First-principles data

formula & symmetry & system & method & remark & result \\
\hline
NiAl & Pm-3m & F trapped at a vacancy of Al, F next to 2 Al, one Ni atom moved from its own site to a site of Al, including the vacancy's formation, F taken from HF with release of H2, removed Al referred to the pure element & PBEsol on rescaled r²SCAN geometries & not checked against measurements & solution energy (without zero-point energy) 3.21 eV; solution energy (with zero-point energy from r2SCAN) 3.14 eV \\
cubic Cu & Fm$\bar{3}$m & unsupported 0.72-nm-thick nanosheet with (100) faces, made, 4 atomic layers, with 7.8 H atoms/nm² adsorbed in an ordered layer on the top face, 300 K, current along [011] & PBEsol on rescaled r²SCAN geometries & not checked against measurements & ballistic conductance per width (Fermi level shifted by -0.2 eV) 7.34 G₀/nm; ballistic conductance per width (Fermi level shifted by -0.1 eV) 5.94 G₀/nm; ballistic conductance per width (Fermi level shifted by +0.1 eV) 6.65 G₀/nm; ballistic conductance per width (Fermi level shifted by +0.2 eV) 6.27 G₀/nm \\
additional N atom in a-TaN & - & in one cell, at the most stable site, with nearby atoms Ta 2.14, Ta 2.18, Ta 2.18, Ta 2.21, Ta 2.22, Ta 2.39 Å away, without zero-point energy & RPBE on rescaled r²SCAN geometries & not checked against measurements; a learned potential made the glass & solution energy at the most stable site (per atom, from N2 gas) -1.16 eV \\
gaseous Ni(dmap)2 & - & dmap: 1-dimethylamino-2-propoxide & PBE0-D3(BJ) & a ground state's spin is unsure & Ni-N distance (centre to ligand) 1.952 Å; Ni-O distance (centre to ligand) 1.834 Å; intrinsic atomic orbital charge on the central Ni 0.96 e; Bader charge on the central Ni 1.00 e \\
freestanding (111)-oriented HfO$_{2}$ thin film 5 cation layers thick, cut from the ferroelectric orthorhombic Pca2_1 phase & - & polar axis c, with 2 H2O taken up on each face and 1 × (H⁺ taken off on the positive face and H⁺ added on the negative face) per 45 Å² cell & r²SCAN+rVV10 & not checked against measurements & mean bond length of OH bound to 2 cations (at the polarization's negative face) 2.19 Å; mean Bader charge of OH bound to 2 cations (at the polarization's negative face) -0.69 e; mean bond length of H2O bound to 1 cation (at the polarization's negative face) 2.28 Å; mean Bader charge of H2O bound to 1 cation (at the polarization's negative face) 0.03 e \\
bare W(110) & - & reaction [C5H7O2]* + Mo(NtBu)2(NMe2)2 → NMe2* + [C5H7O2]Mo(NtBu)2(NMe2)* (Mo(NtBu)2(NMe2)2 = bis(tert-butylimido)bis(dimethylamido)molybdenum) at a full inhibitor layer of acetylacetone (enol) (bound by Hacac → C5H7O2* + ½ H2; 2.7 per nm²), 1.48 nm² cell & r²SCAN+rVV10 & - & Bader charge of the reacting W atom at the transition state 0.13 e; Bader charge of the reacting O atom at the transition state -1.17 e; Bader charge of the reacting Mo atom at the transition state 2.26 e; Bader charge of the reacting N atom at the transition state -1.15 e \\
cleavage of the Si–Si bond in the Si cluster model SiH(OH)$_{2}$-SiH$_{3}$ by aqueous OH⁻ & - & 3 further explicit waters, etchant at 1 mol/L, associative path & PBE0-D3(BJ)/SMD//B3LYP-D4 & this method missed its lab check & Gibbs energy of the product complex relative to the separated reactants (25 °C) -107.1 kJ/mol \\
gaseous ICl⁺ & - & doublet, cation of: iodine monochloride & ωB97X-D3(BJ) & - & Hirshfeld charge on the I atom 0.77 e; Hirshfeld charge on the Cl atom 0.23 e; Hirshfeld spin population on the I atom 0.75; Hirshfeld spin population on the Cl atom 0.25 \\
cubic HfN & Fm$\bar{3}$m & Mo diffusion via vacancies, on Hf's site, paired with a vacancy of Hf & RPBE on r²SCAN geometries & not checked against measurements & solute-vacancy binding energy (positive if they attract) 0.13 eV \\
an isolated pair of neutral Fe and Ru atoms & - & lowest electronic state found & scalar-relativistic r²SCAN & - & energy of the next electron configuration found above the lowest (1.3 Å apart) 0.21 eV; energy of the next electron configuration found above the lowest (1.4 Å apart) 0.23 eV; energy of the next electron configuration found above the lowest (1.5 Å apart) 0.01 eV; energy of the next electron configuration found above the lowest (1.6 Å apart) 0.32 eV; energy of the next electron configuration found above the lowest (1.8 Å apart) 0.34 eV; energy of the next electron configuration found above the lowest (2 Å apart) 0.43 eV \\
reactant complex (RC) for MoOCl$_{4}$ + Si(NH$_{2}$)(OSiH$_{3}$)$_{3}$ → Mo(NHSi(OSiH$_{3}$)$_{3}$)(OH)Cl$_{4}$ (gas phase) & - & singlet; second reactant: a molecular model of an amino group on oxide; surface modeled: silicon oxynitride & PW6B95-D3(BJ)//ωB97X-D3(BJ) & not checked against measurements & enthalpy at 298 K relative to the separated reactants -66.8 kJ/mol \\
clean RuAl(110) surface & - & C atom (in C4H12N2Si; bonded to 3 H and N; one of 4 alike) of reacted SiH2(NMe2)2 (split into C4H12N2Si (on Al and Ru) and 2 × H (on Ru)), coverage 1.00 per nm² & r²SCAN ΔSCF on r²SCAN+rVV10 geometries & not checked against measurements; other products may be lower & initial-state part of the C 1s shift (relative to C bonded to 3 H and N in gaseous SiH2(NMe2)2, after adding the adsorbate-free surface's work function) 0.98 eV \\
interstitial O at the metastable form of the coincidence interface of IrAl(110) with O-terminated α-quartz SiO2(0001) & - & one solute atom per 1.27 nm², matched at 10:6 surface cells, rotated by 0°, SiO2 strained by 1.4% and -0.6% & RPBE & not checked against measurements; an idealized interface, with no sites tried inside the SiO2; the partner has distorted; the clean interface may be only metastable & segregation energy from an interstitial site in bulk IrAl (negative if bound) (most stable site) -3.48 eV \\
wurtzite Al0.75Sc0.25N with Ca on 2.08% of the cation sites and Zr on 2.08% of the cation sites & - & stress-free, one quasi-random Al34Sc12ZrCaN48 cell & DFT (r2SCAN) & the same calculation in r2SCAN+rVV10 missed its lab check & electromechanical coupling kt² 14.7 % \\
zinc-blende InP & F-43m & vacancy of P, net spin 1 μB at charge 0 and 0 μB at charge -1 & HISS & one charge is never the lowest (negative U); this method missed its lab check & transition level above valence band (0/-1) 1.19 eV; transition level below conduction band (0/-1) 0.54 eV \\
vacant O site in amorphous In–Ga–Zn oxide (In:Ga:Zn = 4:1:1) & - & mean over samples & DD-PBE0 & a learned potential made the glass; not checked against measurements; some of its traps are shallow in r2SCAN, and may ionise in a larger cell & transition level below conduction band (+2/0, between each charge's most stable site) -0.15 eV \\
surface reaction MoO$_{2}$Br$_{2}$(ads) + SiCl$_{3}$(ads) → MoO$_{2}$Br(ads) + SiBrCl$_{3}$(ads) on Si-terminated Mo$_{3}$Si(110) & - & - & RPBE//rev-vdW-DF2 & this method puts whole depositions too far uphill; an adsorbed state has a lower form, perhaps behind a barrier & reaction energy (each species adsorbed separately) 0.77 eV \\
SiH2(NEt2)2 adsorbed on fluorinated α-Al2O3(0001), with 15.3 bridging F per nm² & - & coverage 0.73 per nm², intact & r²SCAN+rVV10 & not checked against measurements & adsorption energy (negative if bound) -0.55 eV \\
bare AlN(10-10) & - & ordered monolayer of the thiol C12H26S (R-SH → RS* + H*, R = dodecyl, H* on a surface anion) & rev-vdW-DF2 & this kind of calculation missed its lab check & packing density with the lowest energy per molecule (out of 2.59, 3.24 and 4.32) 3.24 molecules/nm² \\
thin-film Al$_{0.67}$Sc$_{0.33}$N(0001) capacitor (wurtzite phase, SrO-terminated SrMoO$_{3}$(001) electrodes, short-circuited) & - & 8 cation planes thick, ordered alloy with zigzag chains of the rarer cation, cubic perovskite SrMoO3 strained to fit the film, abrupt single-domain model & r²SCAN+rVV10 & not checked against measurements & lower principal strain of the electrode to fit the film (positive if tensile) 0.1 %; higher principal strain of the electrode to fit the film (positive if tensile) 4.5 % \\
HN(CH3)2 adsorbed on Mo/Si-terminated tetragonal MoSi2(110) & - & - & optB88-vdW//rev-vdW-DF2 & the same calculation in rev-vdW-DF2 missed its lab check on binding energies & harmonic free energy of adsorption at 10 Pa (200 °C) -0.08 eV; harmonic free energy of adsorption at 10 Pa (300 °C) 0.18 eV; harmonic free energy of adsorption at 10 Pa (400 °C) 0.43 eV \\
amorphous In-Ga-Zn oxide (In:Ga:Zn = 3:1:2) & - & O atom (bonded to 3 In at 2.07 to 2.14 Å), defect-free, quenched sample 1 & DFT (r2SCAN) & such values missed their lab check; a learned potential made the glass & quadrupole coupling C_Q of ¹⁷O 4.98 MHz; field-gradient asymmetry η 0.12 \\
amorphous In-Ga oxide (In:Ga = 3:1) & - & O atom (of a hydroxyl; neighbours Ga at 1.92 Å (which has 4 O), Ga at 2.22 Å (5 O), In at 2.47 Å (4 O); H at 0.969 Å; 0.97 Å from the defect) at interstitial H (charge -1; as a hydroxyl; nearest metals Ga at 2.4 Å, Ga at 2.5 Å, In at 2.7 Å, Ga at 2.8 Å and In at 3.0 Å) & DFT (r2SCAN) & such values missed their lab check; a learned potential made the glass; it may ionize in a larger cell; metals trap two of the electrons, and in HSE06 such forms are almost never as stable as charge +1; includes a lasting rearrangement of the glass & quadrupole coupling C_Q of ¹⁷O -6.42 MHz; field-gradient asymmetry η 0.33 \\
YCl$_{3}$ → YCl$_{2}$ + Cl (gas phase) & - & - & r²SCAN-D4//ωB97X-D3(BJ) & not checked against measurements & bond dissociation energy at 0 K 5.32 eV \\